Calculated properties

crystal & symmetry & method & result \\
\hline
Co2P5O16 & P2/c & r2SCAN+U & B/G 1.24; compressional wave velocity 5.92 km s⁻¹; transverse acoustic velocity 3.69 km s⁻¹; average elastic wave velocity v$_{m}$ 4.07 km s⁻¹; θ$_{D}$ 520 K; amorphous limit of the lattice thermal conductivity 1.4 W m⁻¹ K⁻¹ \\
Ti6GeSb2 & P-62m & r2SCAN meta-GGA & NN Ti–Ge separation 2.53 angstrom; NN Ti–Sb separation 2.75 angstrom \\
F12 Ir1 Sb1 Xe1 & Cc & r2SCAN+rVV10 & magnetization M 0.00 μB per atom \\
Cu2 F1 S1 & Imma & r2SCAN meta-GGA & bulk modulus K 52 GPa \\
Nb2RhAu & P4/mmm & r2SCAN meta-GGA & enthalpy of formation -0.32 eV per atom \\
Ag4 Ge1 Mg3 & I4/mmm & r2SCAN meta-GGA & volume 17.8 Å^3/atom \\
Ca1 Cl6 K1 Nd1 & P-31c & r2SCAN+rVV10 & electron effective mass in the ab plane 3.1 mₑ; m$_{e}$*[001] 9.0 mₑ \\
Ag1 Br4 Mn1 & C2/m & r2SCAN+U+rVV10 & NN Mn–Br separation 2.62 angstrom; NN Ag–Br separation 2.65 angstrom \\
Cs5Pt2At & I4/mcm & r2SCAN meta-GGA & n(Cs 5p) per atom summed over filled states 6.0; mean energy of the filled cesium 5p states measured from the valence band edge -9.05 eV; n(Pt 5d) per atom summed over filled states 9.7; mean energy of the filled platinum 5d states measured from the valence band edge -0.28 eV; n(At 6p) per atom summed over filled states 5.7; mean energy of the filled astatine 6p states measured from the valence band edge -2.74 eV \\
B4 H12 O3 Sr3 & Cmc2$_{1}$ & r2SCAN meta-GGA & CBM effective mass 0.84 mₑ \\
Mo3 Nb2 V4 & C2/m & r2SCAN meta-GGA & elastic tensor component C$_{46}$ 18.9 GPa \\
Ga1 La1 Sn2 & P4/mmm & r2SCAN meta-GGA & NN La–Ga separation 3.26 angstrom; shortest Sn–Sn distance 3.26 angstrom \\